Computed values

orthorhombic Nb₂TiHfO₈ (C222, No. 21) | DFT-PBE | Nb–neighbour distance averaged over the 6 closest atoms 2.029 Å
monoclinic Nb₂TiWO₈ (Pm, No. 6) | DFT-PBEsol | Nb–neighbour distance averaged over the 6 closest atoms 2.040 Å
orthorhombic Ti₂Zr₂NbHfN₆ (Amm2, No. 38) | DFT-PBEsol | Nb–neighbour distance averaged over the 6 closest atoms 2.215 Å
monoclinic RuNbTi₄C₃N₃ (Pm, No. 6) | DFT-PBEsol | Nb–neighbour distance averaged over the 6 closest atoms 2.170 Å | Ru–neighbour distance averaged over the 6 closest atoms 2.181 Å
orthorhombic K₃B₂TaNb₂O₁₂ (Amm2, No. 38) | DFT-r2SCAN | Nb–neighbour distance averaged over the 6 closest atoms 1.979 Å
monoclinic NbTiC₂ (P2/m, No. 10) | DFT-r2SCAN | Nb–neighbour distance averaged over the 6 closest atoms 2.218 Å
orthorhombic ReMoWNbS₈ (Pmm2, No. 25) | r²SCAN+rVV10 | Nb–neighbour distance averaged over the 6 closest atoms 2.447 Å
monoclinic MoNbO₄ (P2₁/c, No. 14) | DFT-PBE | Nb–neighbour distance averaged over the 6 closest atoms 2.051 Å
monoclinic ordered Ta₀.₇₅Nb₀.₂₅P (C2, No. 5) | DFT-PBEsol | Nb–neighbour distance averaged over the 6 closest atoms 2.518 Å | Ta–neighbour distance averaged over the 6 closest atoms 2.518 Å
NbTiO4 (Cm) | DFT-r2SCAN | Nb–neighbour distance averaged over the 6 closest atoms 2.040 Å
HfNbV2O8 (Pmmm) | DFT-PBEsol | Nb–neighbour distance averaged over the 6 closest atoms 2.000 Å
monoclinic ordered Ta₀.₂₅Nb₀.₇₅N (C2, No. 5) | DFT-r2SCAN | Nb–neighbour distance averaged over the 6 closest atoms 2.236 Å | Ta–neighbour distance averaged over the 6 closest atoms 2.226 Å
orthorhombic VNbTi₂O₈ (C222, No. 21) | DFT-PBE | Nb–neighbour distance averaged over the 6 closest atoms 1.990 Å
Hf2NbC3 (Immm) | DFT-PBEsol | Nb–neighbour distance averaged over the 6 closest atoms 2.259 Å
DyNbO4 (P2/c) | DFT-PBEsol | Nb–neighbour distance averaged over the 6 closest atoms 2.022 Å
monoclinic cobalt niobate (C2/m, No. 12) | DFT-PBEsol | Nb–neighbour distance averaged over the 6 closest atoms 2.021 Å
monoclinic Nb₂TaHf₂CN₄ (Cm, No. 8) | DFT-PBEsol | Nb–neighbour distance averaged over the 6 closest atoms 2.236 Å | Ta–neighbour distance averaged over the 6 closest atoms 2.210 Å